## NaSc2B3 (P-3m1)
r2SCAN+rVV10 results
energy of formation: -0.62 eV per atom

## NiGa4 (I4/mmm)
r²SCAN results
energy of formation: -0.15 eV per atom

## ordered Ge0.5Si0.5O2 (P3_121, no. 152)
r2SCAN+rVV10 results
energy of formation: -2.42 eV per atom

## O56Sc15Si15SnY (C2, no. 5)
r²SCAN results
energy of formation: -3.32 eV per atom

## Lu2AgO3(OH) (P21/m)
r²SCAN results
energy of formation: -2.60 eV per atom

## As2CsIr4Mn6 (I4/mmm, no. 139)
r²SCAN results
energy of formation: -0.51 eV per atom

## In2NiY (I4mm, no. 107)
PBEsol results
energy of formation: -0.50 eV per atom

## Mg8ZnN6 (P63/mcm)
r²SCAN results
energy of formation: -0.79 eV per atom

## Li17MnTiTa17O36 (Cm)
r²SCAN results
energy of formation: -2.53 eV per atom

## Ba4LaSbSe4 (I4/m, no. 87)
r2SCAN+rVV10 results
energy of formation: -2.17 eV per atom

## AgPdTeO6 (P-31c)
r²SCAN results
energy of formation: -0.64 eV per atom

## Ag4Cu4Ga4GdIn3Se15Te (P1, no. 1)
r2SCAN+rVV10 results
energy of formation: -0.58 eV per atom

## Sr2HgTiV2O10 (P-1)
B3LYP results
energy of formation: -2.75 eV per atom

## CaO4Zr2 (Cmcm, no. 63)
r²SCAN results
energy of formation: -3.24 eV per atom

## Ba16CaO24Pt7 (Amm2, no. 38)
HSE06 results
energy of formation: -2.11 eV per atom

## ordered Sc0.25Ga0.75N (Pmn2_1, no. 31)
r²SCAN results
energy of formation: -0.91 eV per atom

## O4PaSm (I4_1/amd, no. 141)
r²SCAN results
energy of formation: -3.98 eV per atom

## Ge3Zr2 (Pmmn, no. 59)
r²SCAN results
energy of formation: -0.67 eV per atom

## AsCuRb2Se4 (I-4, no. 82)
HSE06 results
energy of formation: -0.69 eV per atom

## Cu3NbO6Sr2 (P6_3/mcm, no. 193)
r²SCAN results
energy of formation: -2.14 eV per atom

## LaO4Pa (I4_1/amd, no. 141)
PBEsol results
energy of formation: -3.74 eV per atom

## ScZr3C3 (P2/m)
r2SCAN+rVV10 results
energy of formation: -0.86 eV per atom

## BiMgZr (P4/nmm, no. 129)
r2SCAN+rVV10 results
energy of formation: -0.23 eV per atom

## Cu2Pt3 (P3m1, no. 156)
r²SCAN results
energy of formation: -0.14 eV per atom

## Be5Cu15Mg13 (Cm, no. 8)
r²SCAN results
energy of formation: -0.09 eV per atom

## AlGeN2Ti6 (Fm-3m, no. 225)
r²SCAN results
energy of formation: -1.02 eV per atom

## N32Nb3Ta3Ti26 (R3m, no. 160)
r²SCAN results
energy of formation: -1.79 eV per atom

## Au3Mo7PdV (P2/m, no. 10)
r²SCAN results
energy of formation: -0.02 eV per atom

## Ag5GaSi2O8 (P-4)
r²SCAN results
energy of formation: -1.49 eV per atom

## Na2ZnSbI (P4/nmm)
r²SCAN results
energy of formation: -0.83 eV per atom

## Ba3Ga3NbO14Si2 (P321, no. 150)
r²SCAN results
energy of formation: -2.88 eV per atom

## Ce2Ir3Al9 (Cmcm)
r²SCAN results
energy of formation: -0.90 eV per atom